Computed values

VNbC (space group P3m1), (112̄0) surface plane, slab thickness = 4.5 Å
functional: PBEsol
DOS near EF (about ±0.2 eV): 0.892 states/eV per atom

wurtzite GaP (space group P63mc), (10-10) surface, 16.8 Å film
functional: PBE
nearest-neighbor distance averaged over all atoms: 2.355 Å
film thickness (nucleus to nucleus): 15.00 Å
shortest interatomic distance: 2.271 Å

mercury telluride (space group F4̄3m), (110) surface plane, slab thickness = 7.0 Å
functional: SevenNet-l3i5 (machine-learned potential)
specific surface energy: 0.10 J/m^2

RuMnP₂ (space group P2₁/m)
functional: PET-OMat-S (machine-learned potential)
ΔHf: -0.61 eV/atom

ordered PbS₀.₅Se₀.₅ (space group Pmmn), (100) surface plane, slab thickness = 6.5 Å
functional: PBE
nearest-neighbor distance averaged over all atoms: 2.916 Å
film thickness (nucleus to nucleus): 4.278 Å
shortest interatomic distance: 2.866 Å

SnPdAuIn (space group P3m1), (112̄0) surface plane, slab thickness = 6.3 Å
functional: PBEsol
nearest-neighbor distance averaged over all atoms: 2.694 Å
film thickness (nucleus to nucleus): 4.112 Å
shortest interatomic distance: 2.661 Å

wurtzite gallium arsenide (space group P6₃mc), (112̄0) surface plane, slab thickness = 12.2 Å
functional: RPBE
calculated minimum direct energy gap: 1.208 eV
measured: bulk GaAs (cubic, F-43m): band gap 1.42 eV (direct)

ordered Cd₀.₂₅Zn₀.₇₅S (space group P3m1), neutral sulfur vacancy (site 2 of 4), 32-atom simulation cell
functional: PBE
average outward relaxation of the first-neighbor shell around the defect: -0.100 Å
maximum host-atom displacement Δr_max: 0.659 Å